First-principles data

- intermetallic Sr$_2$CuAu$_3$Ga$_4$ (space group P$\bar{4}$m2): r2SCAN Au–Ga nearest-neighbor distance 2.55 angstrom, Cu–Ga nearest-neighbor distance 2.55 angstrom, Sr–Au nearest-neighbor distance 3.39 angstrom
- SnTaP$_3$O$_{12}$ (space group R3c), Sn-119 Mossbauer data: r2SCAN Sn isomer shift δ (vs. CaSnO$_3$ or SnO$_2$) -0.46 mm/s, Sn quadrupole splitting -0.09 mm/s, V$_{zz}$(Sn) 1.03 ×10²¹ V/m², asymmetry parameter of the electric field gradient at Sn 0.00